Simulation summary

We ran optB88-vdW//r2SCAN+rVV10 on the reaction [C4H9S]* + ZrCl4 → Cl* + [C4H9S]ZrCl3* at a full inhibitor layer of butanethiol (bound by BuSH → C4H9S* + ½ H2; 6.1 per nm²), less one molecule per cell, on bare W(110) slab (1.48 nm² cell) (remark: not checked against measurements; the reference layer relaxed to a lower form; the top may be a constrained point on the way into the layer) and found that its transition-state energy (relative to the separated reactants) is 0.34 eV. When the reaction Ru(tmm)(CO)3 → Ru(tmm)(CO)2* + CO (Ru(tmm)(CO)3 = tricarbonyl(trimethylenemethane)ruthenium) at a full inhibitor layer of (dimethylamino)dimethyl(3,3,3-trifluoropropyl)silane (bound by SiMe2(C2H4CF3)(NMe2) + H* → SiC5H10F3* + C2H7N; 2.1 per nm²), less one molecule per cell, on non-crystalline SiO2 with 4.1 surface OH groups per square nanometer (1.45 nm² cell) is calculated with optB88-vdW//r2SCAN+rVV10 (remark: not checked against measurements; one patch of a glass that a learned potential made; the slab has a lower form), the transition-state energy (relative to the separated reactants) is 0.85 eV, the activation barrier (from the adsorbed state) is 1.78 eV, the shift of the transition-state energy by the inhibitor (inhibited less uninhibited surface, each at its best site) is 0.15 eV, the reaction energy (from the separated reactants to the adsorbed products) is 0.69 eV and the reaction energy (from the separated reactants to the separated products) is 0.82 eV. When the reaction O-H* + HfCl4 → O-HfCl3* + HCl at a full inhibitor layer of methanethiol (bound by MeSH + OH* → CH3S* + H2O; 3.3 per nm²) on non-crystalline HfO2 with 6.7 surface OH groups per square nanometer (1.19 nm² cell) is calculated with optB88-vdW//r2SCAN+rVV10 (remark: not checked against measurements; one patch of a glass that a learned potential made), the transition-state energy (relative to the separated reactants) is -1.00 eV, the activation barrier (from the adsorbed state) is 0.50 eV, the shift of the transition-state energy by the inhibitor (inhibited less uninhibited surface, each at its best site) is 0.49 eV, the reaction energy (from the separated reactants to the adsorbed products) is -1.44 eV and the reaction energy (from the separated reactants to the separated products) is -0.95 eV. We ran r2SCAN+rVV10 on the reaction O-H* + Ru(tmm)(CO)3 → O-Ru(CO)3(tmm·H)* (Ru(tmm)(CO)3 = tricarbonyl(trimethylenemethane)ruthenium) at a full inhibitor layer of bis(dimethylamino)dimethylsilane (bound by SiMe2(NMe2)2 + H* → SiC4H12N* + C2H7N; 1.9 per nm²), less one molecule per cell, on disordered RuO2/Ru(0001) with 3.8 OH nm⁻², a stand-in for ruthenium's native oxide (1.57 nm² cell) (remark: not checked against measurements; from a constrained structure, not a true saddle; one patch of a glass that a learned potential made; the true top may be higher) and found that its transition-state energy (relative to the separated reactants) is 0.03 eV and its shift of the transition-state energy by the inhibitor (inhibited less uninhibited surface, each at its best site) is 0.12 eV. We ran optB88-vdW//r2SCAN+rVV10 on the reaction HfCp(NMe2)3 → C11H22HfN3* + H* (by C-H scission; HfCp(NMe2)3 = (cyclopentadienyl)tris(dimethylamido)hafnium) at a full inhibitor layer of butyl(dimethylamino)dimethylsilane (bound by SiMe2(nBu)(NMe2) → SiC8H20N* + ½ H2; 1.9 per nm²) on bare Ru(0001) slab (1.57 nm² cell) (remark: not checked against measurements; the inhibitors move aside, over an unknown barrier) and found that its transition-state energy (relative to the separated reactants) is 0.35 eV, its activation barrier (from the adsorbed state) is 1.38 eV and its shift of the transition-state energy by the inhibitor (inhibited less uninhibited surface, each at its best site) is 2.52 eV. We ran HSE06-D3(BJ)//r2SCAN+rVV10 on the reaction Ru(tmm)(CO)3 → Ru(tmm)(CO)2* + CO (Ru(tmm)(CO)3 = tricarbonyl(trimethylenemethane)ruthenium) at a full inhibitor layer of bis(dimethylamino)dimethylsilane (bound by SiMe2(NMe2)2 + H* → SiC4H12N* + C2H7N; 2.0 per nm²), less one molecule per cell, on amorphous MoO3 slab with a surface OH density of 4.1 per nm², modeling the native oxide on molybdenum (1.46 nm² cell) (remark: not checked against measurements; an unconfirmed saddle; one patch of a glass that a learned potential made) and found that its transition-state energy (relative to the separated reactants) is 1.11 eV, its activation barrier (from the adsorbed state) is 2.08 eV and its shift of the transition-state energy by the inhibitor (inhibited less uninhibited surface, each at its best site) is 0.07 eV. We ran optB88-vdW//r2SCAN+rVV10 on the reaction MoO2Cl2 → MoO2Cl2* (between the inhibitors) at a full inhibitor layer of 3-hexyne (bound by hexyne + H* → C6H11*; 2.8 per nm²), less one molecule per cell, on native cobalt oxide, modelled as wurtzite CoO(0001) with 5.7 bridging OH/nm² (1.40 nm² cell) (remark: not checked against measurements; a lower path may exist; a surface atom is drawn up, over an unknown barrier; the reference layer relaxed to a lower form; the top may be a constrained point on the way into the layer; this method nearly closes the oxide's gap) and found that its transition-state energy (relative to the separated reactants) is -0.27 eV and its activation barrier (from the adsorbed state) is 1.93 eV. We ran rev-vdW-DF2//r2SCAN+rVV10 on the reaction O-[C3H9Si]* + TiCl4 → O-TiCl3* + [C3H9Si]Cl at a full inhibitor layer of (dimethylamino)trimethylsilane (bound by SiMe3(NMe2) + H* → SiC3H9* + C2H7N; 3.4 per nm²), less one molecule per cell, on non-crystalline TiO2 with 4.1 surface OH groups per square nanometer (1.46 nm² cell) (remark: not checked against measurements; one patch of a glass that a learned potential made) and found that its transition-state energy (relative to the separated reactants) is 0.53 eV, its activation barrier (from the adsorbed state) is 1.20 eV, its reaction energy (from the separated reactants to the adsorbed products) is 0.07 eV and its reaction energy (from the separated reactants to the separated products) is 0.08 eV. When the reaction O-[C5H13O2Si]* + MoCl5 → O-MoCl4* + [C5H13O2Si]Cl at a full inhibitor layer of trimethoxy(propyl)silane (bound by Si(nPr)(OMe)3 + H* → SiC5H13O2* + CH4O; 2.0 per nm²), less one molecule per cell, on amorphous WO3 with 4.1 OH per nm² (a model of tungsten's native oxide) (1.46 nm² cell) is calculated with rev-vdW-DF2//r2SCAN+rVV10 (remark: not checked against measurements; an unconfirmed saddle; one patch of a glass that a learned potential made), the transition-state energy (relative to the separated reactants) is 0.60 eV and the activation barrier (from the adsorbed state) is 1.46 eV. When the reaction Mo(cht)(CO)3 → Mo(cht)(CO)2* + CO* (and then CO leaves to the gas; Mo(cht)(CO)3 = tricarbonyl(cycloheptatriene)molybdenum) at a full inhibitor layer of pyridine (bound by pyridine → C5H4N* + ½ H2; 4.5 per nm²), less one molecule per cell, on bare TiN(100) slab (1.78 nm² cell) is calculated with rev-vdW-DF2//r2SCAN+rVV10 (remark: not checked against measurements; a spectator ligand has slipped on or left its metal; an unconfirmed saddle), the transition-state energy (relative to the separated reactants) is 1.48 eV and the shift of the transition-state energy by the inhibitor (inhibited less uninhibited surface, each at its best site) is 2.06 eV. We ran r2SCAN+rVV10 on the reaction AlEt3 → AlEt2* + Et* (AlEt3 = triethylaluminium) at a full inhibitor layer of aniline (bound by aniline → C6H6N* + ½ H2; 5.4 per nm²), less one molecule per cell, on bare Cu(111) (1.48 nm² cell) (remark: not checked against measurements; from a constrained structure, not a true saddle) and found that its transition-state energy (relative to the separated reactants) is 2.31 eV, its activation barrier (from the adsorbed state) is 3.04 eV and its shift of the transition-state energy by the inhibitor (inhibited less uninhibited surface, each at its best site) is 3.62 eV. When the reaction MoO2Cl2 → MoOCl2* + O* at a full inhibitor layer of (dimethylamino)trimethylsilane (bound by SiMe3(NMe2) → SiC5H14N* + ½ H2; 2.0 per nm²) on bare Rh(111) (0.99 nm² cell) is calculated with rev-vdW-DF2//r2SCAN+rVV10 (remark: not checked against measurements; its electronic state is in doubt; r2SCAN+rVV10's magnetism here may be an artefact; the inhibitors move aside, over an unknown barrier), the transition-state energy (relative to the separated reactants) is -0.35 eV, the activation barrier (from the adsorbed state) is 1.31 eV, the shift of the transition-state energy by the inhibitor (inhibited less uninhibited surface, each at its best site) is 0.73 eV and the reaction energy (from the separated reactants to the adsorbed products) is -1.25 eV. We ran r2SCAN+rVV10 on the reaction MoO2Br* + H2 → MoHO2* + HBr on hydroxylated monoclinic ZrO2 (-111) surface, 4.5 bridging OH/nm², with the reaction product of O-H* + MoO2Br2 → O-MoO2Br* + HBr (1.33 nm² cell) (remark: not checked against measurements; the reference surface relaxed to a lower form) and found that its transition-state energy (relative to the separated reactants) is 1.49 eV, its reaction energy (from the separated reactants to the adsorbed products) is 1.42 eV, its reaction energy (from the separated reactants to the separated products) is 1.71 eV and its desorption energy of the gaseous product is 0.29 eV. When the reaction [C6H6N]* + GaCl3 → Cl* + [C6H6N]GaCl2 at a full inhibitor layer of aniline (bound by aniline + OH* → C6H6N* + H2O; 4.5 per nm²) on non-crystalline Al2O3 with 7.2 surface OH groups per square nanometer (1.11 nm² cell) is calculated with r2SCAN+rVV10 (remark: not checked against measurements; an unconfirmed saddle; one patch of a glass that a learned potential made; the slab has a lower form), the transition-state energy (relative to the separated reactants) is 1.08 eV and the activation barrier (from the adsorbed state) is 1.73 eV.